DFT results

GaIn3P4 in Cm
functional: r²SCAN
mean atomic volume: 24.3 A^3/atom